Task: estimate the r2SCAN+rVV10 result for Cu₂CrTe₄ (#121).
Answer: volume scaling exponent of the magnetic moment 0.08 and bulk modulus 26.4 GPa

Q: What does r2SCAN+U give for ZnFe(PO₄)₂ (#11)?
A: The volume scaling exponent of the magnetic moment is 0.20 and the bulk modulus is 52.9 GPa.

Task: estimate the r2SCAN result for CoNiZnAl (#99).
Answer: volume scaling exponent of the magnetic moment 3.78 and bulk modulus 157 GPa

Q: What does r2SCAN give for V₂NiAl (#123)?
A: The volume scaling exponent of the magnetic moment is 3.71 and the bulk modulus is 152 GPa.

Task: estimate the r2SCAN result for MnAlCr₄S₈ (#216).
Answer: volume scaling exponent of the magnetic moment 0.47 and bulk modulus 89.3 GPa

Q: What does r2SCAN give for ZrMnSi (#62)?
A: The volume scaling exponent of the magnetic moment is 1.05 and the bulk modulus is 127 GPa.

Q: What does r2SCAN give for CsCl-type MnHg (#221)?
A: The volume scaling exponent of the magnetic moment is 0.38 and the bulk modulus is 79.0 GPa.

Task: estimate the r2SCAN result for Fe5Co2 (P-1).
Answer: volume scaling exponent of the magnetic moment 0.45 and bulk modulus 195 GPa

Task: estimate the r2SCAN result for Sc₈FeCu₂ (#12).
Answer: volume scaling exponent of the magnetic moment 5.82 and bulk modulus 70.5 GPa

Task: estimate the r2SCAN result for Ba₂Sr₉Ca (#123).
Answer: volume scaling exponent of the magnetic moment -0.87 and bulk modulus 11.2 GPa

Task: estimate the r2SCAN result for ScMnPt₂ (#123).
Answer: volume scaling exponent of the magnetic moment 0.43 and bulk modulus 163 GPa

Task: estimate the r2SCAN result for La₃YMn₄Si₄ (#99).
Answer: volume scaling exponent of the magnetic moment 0.48 and bulk modulus 63.9 GPa